With r2SCAN, we obtain for SnMgLi2Cl6 [R3] a r2SCAN band gap without spin-orbit coupling of 3.91 eV.

With r2SCAN, we obtain for NiIrGa [C2/m] an enthalpy of formation of -0.31 eV/atom.

With r2SCAN, we obtain for CoNi2Ga3 [P4/mmm] a shear modulus G of 65.5 GPa, an E of 175 GPa, a Poisson's ratio (μ) of 0.33, a theoretical density of 8.98 g cm⁻³, a hydrostatic bulk modulus of 176 GPa and a universal anisotropy index A^U of 1.9.

Calculations on Sr2CoWO6 [P21/c] with r2SCAN+U yield a magnitude of the Co spin magnetic moment with spin-orbit coupling of 2.62 Bohr magnetons.

With r2SCAN, we obtain for Pd3V [P63/mmc] a plasma frequency ω_p of 3.97 eV, a Fermi velocity v_F (rms) of 3.51 ×10⁵ m/s, a figure of merit ρ_0λ of 12.5 ×10⁻¹⁶ Ω m², a minimum plasma frequency of 3.20 eV, a maximum plasma energy ħω_p of 4.30 eV and a ρλ along the most favorable axis of 11.1 ×10⁻¹⁶ Ω m².

With r2SCAN+rVV10, we obtain for CsLiTlSb [R3m] a minimum lithium–antimony bond distance d_min of 2.77 Å, a minimum lithium–thallium bond distance d_min of 3.18 Å and a minimum cesium–thallium bond distance d_min of 3.81 Å.

With r2SCAN, we obtain for Ta2Ca2O6F [Fd-3m] a real relative permittivity (n² − k²) at 633 nm of 4.0 and an optical dielectric constant (imaginary part, 633 nm) of 0.23.

With r2SCAN, we obtain for Zn3Ti3Hf2 [Pmmm] (remark: metallic, and in good metals electrons carry most of the heat) a bulk/shear modulus ratio of 2.01, a P-wave velocity V_P of 4.58 km s⁻¹, a transverse sound velocity of 2.50 km s⁻¹, an average sound velocity of 2.79 km s⁻¹, a Debye temp. of 322 K and a minimum lattice thermal conductivity κ_min of 0.80 W m-1 K-1.

With r2SCAN+rVV10, we obtain for tungstenite (WS2) [P63/mmc] a 5d orbital population per W atom (occupied states) of 4.9, a mean energy of the filled tungsten 5d states measured from the valence band edge of -3.99 eV, a 3p orbital population per S atom (occupied states) of 4.3 and a mean energy of the filled sulfur 3p states measured from the valence band edge of -4.24 eV.

Calculations on Sc2MnAl [P4/mmm] with r2SCAN yield an abs(C_Q) for Mn of 11.7 MHz, a position of the highest-frequency peak in the manganese NQR spectrum of 3.52 MHz, an electric field gradient V_zz at Al of -0.54 ×10²¹ V/m², an Al-site field-gradient asymmetry parameter of 0.00, an abs(C_Q) for Al of 1.91 MHz and a position of the highest-frequency peak in the aluminum NQR spectrum of 0.572 MHz.

Calculations on PrPoCl [P4/nmm] with r2SCAN+rVV10 yield an electron effective mass m_n* (density of states) of 0.45 m_0, an electron effective density of states (Nc) at 300 K of 7.5e+18 cm^-3, an energy distance from the lowest conduction band to the next of 1.00 eV, an effective mass (holes) of 0.37 m_0, a hole DOS effective mass of 0.87 m_0 and an effective valence band density of states (300 K) of 2e+19 cm^-3.

Calculations on Rh3NbMg2 [P4/mmm] with r2SCAN yield a volume of 15.4 Å³/atom.